Computed values

| Compound | System | Functional | Remark | Result |
|---|---|---|---|---|
| MoOCl4 + HI → MoOCl3I + HCl (gas-phase protonolysis) | - | transition-state theory with Eckart tunneling on PW6B95-D3(BJ)//ωB97X-D3(BJ) | the same calculation in ωB97M-V missed its lab check on rates | log10 of the high-pressure-limit rate constant (cm³ molecule⁻¹ s⁻¹) at 100 °C -19.8; log10 of the high-pressure-limit rate constant (cm³ molecule⁻¹ s⁻¹) at 200 °C -18.4; log10 of the high-pressure-limit rate constant (cm³ molecule⁻¹ s⁻¹) at 300 °C -17.4; log10 of the high-pressure-limit rate constant (cm³ molecule⁻¹ s⁻¹) at 400 °C -16.7 |
| In2O3 in the amorphous phase | In atom (bonded to 5 O at 2.04 to 2.28 Å), pristine structure from quench run 2 | r2SCAN with semicore states | such values missed their lab check, which had only other elements; a learned potential made the glass | ¹¹⁵In C_Q -204 MHz |
| elementary step SiClI3* + * → SiI3* + Cl* on NbSi2(10-12) with Si termination | - | r2SCAN+rVV10//rev-vdW-DF2 | not checked against measurements | ΔEr (each adsorbed species calculated separately) -1.43 eV |
| bare molybdenum(110) | reaction Mo(NtBu)2(NMe2)2 → Mo(NtBu)(NMe2)2* + NtBu* (Mo(NtBu)2(NMe2)2 = bis(tert-butylimido)bis(dimethylamido)molybdenum) at a full inhibitor layer of 3-hexyne (bound by hexyne → C6H9* + ½ H2; 3.3 per nm²), less one molecule per cell,, 1.54 nm² supercell | optB88-vdW//r2SCAN+rVV10 | not checked against measurements; the inhibitors move aside, over an unknown barrier | ΔEr for forming the adsorbed products from the non-interacting reactants 0.65 eV |
| clean (0001) surface of Ru | reaction BCl3 → BCl2* + Cl* (dissociative adsorption), 1.01 nm² surface cell | r2SCAN+rVV10 | - | zero-point correction to Ea from the adsorbed state -0.01 eV; ZPE correction to the transition state energy, referenced to the separated reactants -0.04 eV; ZPE correction to the adsorption energy of the unreacted adsorbed state -0.02 eV; ZPE correction to the reaction energy, separated reactants → product -0.01 eV |
| gaseous Ga(allyl) | name: (allyl)gallium | ωB97X-D3(BJ) | - | charge on the Ga atom from Hirshfeld population analysis (HPA) 0.21 e; allyl ligand charge (Hirshfeld) -0.21 e |
| reaction cyclo[CCCHCHCH]* → CHCHCHCC* on Mo/N-terminated β-Mo2N(001) | - | optB88-vdW//rev-vdW-DF2 | the same calculation in rev-vdW-DF2 missed its lab check | activation barrier relative to the adsorbed reactant 1.29 eV |
| homogeneous gas reaction in which WOF4 and Al(CH3)3 swap ligands to yield WO(CH3)F3 and Al(CH3)2F | - | transition-state theory with Eckart tunneling on ωB97M-V//ωB97X-D3(BJ) | not checked against measurements; overstated, as the saddle lies below the reactants | log10 of the high-pressure-limit rate constant (cm³ molecule⁻¹ s⁻¹) at 100 °C -10.0; log10 of the high-pressure-limit rate constant (cm³ molecule⁻¹ s⁻¹) at 200 °C -10.9; log10 of the high-pressure-limit rate constant (cm³ molecule⁻¹ s⁻¹) at 300 °C -11.6; log10 of the high-pressure-limit rate constant (cm³ molecule⁻¹ s⁻¹) at 400 °C -12.0 |